DFT results

DFT-r2SCAN gives Pt₃GaSi₅ in No. 44 a formation energy of -0.51 eV/atom. r2SCAN+D4 gives MoBTe₃(0001) in No. 164 a surface energy of 0.16 J/m2. HSEsol predicts that HfZrN₂IBr in No. 6 has a volume of 23.4 Å³/atom. DFT-r2SCAN gives Ti₂CO in No. 141 a density of 5.13 g/cm³, an energy above competing phases of 26 meV/atom and a states at Fermi level of 0.38 per eV per atom. RPBE gives the (21-32) surface of Ni6BiSb5 in P-62m (slab: large) an adsorption energy of H by RPBE of 0.04 eV, an adsorption energy of S by RPBE of -0.82 eV and an adsorption energy of H less that of S by RPBE of 0.86 eV. DFT-r2SCAN predicts that AgSbTeO₆(0001) in No. 163 has an ionization potential of 6.02 eV. DFT-r2SCAN gives CsScF4 in Ama2 a formation energy of -3.89 eV/atom. a learned potential (on structures that it relaxed and DFT didn't) gives Bi₄O₇ in No. 2 (ion: O, by: vacancy, directions: 1) a migration barrier for O by vacancies along the easiest path, by a learned potential of 0.76 eV. DFT-r2SCAN gives the (201) surface of Pb4Pt3Sn5O24 in P2 a surface energy of 1.14 J/m2. DFT-PBEsol gives LuZrCo₂Si₂ in No. 11 a volume of 14.8 Å³/atom. r2SCAN+rVV10 gives the (01-12) surface of Cd4(BH4)I7 in P3m1 a surface energy of 0.18 J/m2. DFT-r2SCAN predicts that beta-Fe₂Mo₃O₁₂(100) has an ionization potential of 7.91 eV. DFT-r2SCAN predicts that ScFeB2 in Pnma has a bulk modulus of 182 GPa. DFT-r2SCAN gives Sc₃IrIn₅ in No. 189 a density of 7.57 g/cm³, an energy above competing phases of 31 meV/atom, a cohesive energy of 4.03 eV/atom and a states at Fermi level of 0.38 per eV per atom. r2SCAN+rVV10 gives PtTe₁₆S₇O₅₆ in No. 6 a magnetic moment of 0.00 μB/atom. DFT-r2SCAN gives Ba8Sr8Ca7GdMo8O47N in P1 a formation energy of -2.90 eV/atom. DFT-r2SCAN predicts that RbBa₃BiZn₂Ge₃O₁₄ in No. 4 has a density of 5.19 g/cm³, an energy above competing phases of 50 meV/atom and a cohesive energy of 4.71 eV/atom. DFT-r2SCAN predicts that the B interstitial in Tm₄RuPt₁₁ in No. 83 (remark: 4f moments left out) has a binding energy of one added B atom of 2.74 eV, a volume that one added B atom takes up of 3.5 Å³ and a change of the cell's net moment with one B atom added of 1.8 μB. r2SCAN+U+rVV10, with HSE06's ε∞ predicts that CuSeO₄ in No. 2 has a highest vibration at Γ, with the longitudinal shift of 945 cm⁻¹. r2SCAN+rVV10 predicts that (H₃O)₂(N₂O₅)(NO₃)₂ in No. 2 has a magnetic moment of 0.00 μB/atom. DFT-HSE06 gives ZnAu₂SiTe₄ in No. 81 a formation energy of -0.21 eV/atom. DFT-r2SCAN predicts that BaPtIn₂ in No. 63 has a density of 8.62 g/cm³, an energy above competing phases of -21 meV/atom, a cohesive energy of 3.91 eV/atom and a states at Fermi level of 0.41 per eV per atom. r2SCAN+U predicts that RhVO₄ in No. 63 has an overpotential of oxygen evolution of 0.47 V, a free energy of the step from OH to O of 1.52 eV, a free energy of adsorbed OH of 0.35 eV and a distance from 1.6 eV of the free energy of the step from OH to O of 0.08 eV. DFT-r2SCAN predicts that Tm₂Rh₃Ge₅ in No. 15 has a density of 9.64 g/cm³, an energy above competing phases of 22 meV/atom and a states at Fermi level of 0.41 per eV per atom. DFT-r2SCAN gives Y₃InN in No. 221 a calculated band gap of 0.00 eV. BEEF-vdW predicts that V₂Re in No. 139 has a volume of 13.8 Å³/atom. RPBE predicts that MnPd₆Pb(0001) in No. 166 has an adsorption energy of H by RPBE of -0.33 eV. DFT-r2SCAN predicts that Pr₆Pt₄Sn₃ in No. 140 has a bulk modulus of 60 GPa. r2SCAN+rVV10 gives Bi₃₁TcAs₁₆S₃₂ in No. 6 (remark: the magnetic order is undecided) a largest atomic moment of 1.26 μB, a magnetisation of 0.01 T and a lead of parallel spins over the best other order of -1 meV per magnetic atom. r2SCAN+rVV10 gives BaSe₃S₄ in No. 143 a density of 3.77 g/cm³, an energy above competing phases of 62 meV/atom and a cohesive energy of 3.43 eV/atom. DFT-r2SCAN gives the (031) surface of Ba6NiBi2 in Amm2 a surface energy of 0.35 J/m2. r2SCAN+rVV10 gives MgPdAl₆V₈O₃₂ in No. 146 a density of 3.51 g/cm³, an energy above competing phases of 125 meV/atom and a cohesive energy of 5.90 eV/atom.